Within DD-PBE0 on HSE06 geometries, C on O's site next to Hf on Zr's site in monoclinic ZrO2 [P21/c] (charge +1, spin 1/2, on the O site with 3 Zr at a mean 2.09 Å, about C1 symmetry, nucleus: O with 1 C at 1.44 Å and 3 Zr at 2.23 to 2.24 Å, 1.44 Å from the atom with the most spin) is found to have an isotropic ¹⁷O hyperfine constant A_iso of -9.42 MHz, a ¹⁷O anisotropic hfi parameter (A∥ − a)/2 of -12.3 MHz, a ¹⁷O quadrupole coupling constant of -7.07 MHz and a site spin magnetisation (Voronoi-cell integration) of 0.076 electrons.
A pair made of Hf at the Y position and N at the O position in cubic Y2O3 [Ia-3, cubic] (charge +1, spin 1/2, on the Y site with 6 O at a mean 2.28 Å, about C1 symmetry, nucleus: O with 4 Y at 2.24 to 2.32 Å, 3.04 Å from the atom with the most spin) was studied in PBEsol on HSE06 geometries, where its isotropic ¹⁷O hyperfine constant A_iso equals -1.71 MHz, its ¹⁷O anisotropic hfi parameter (A∥ − a)/2 equals -3.20 MHz, its ¹⁷O quadrupole coupling constant equals -0.62 MHz and its site spin magnetisation (Voronoi-cell integration) equals 0.019 electrons.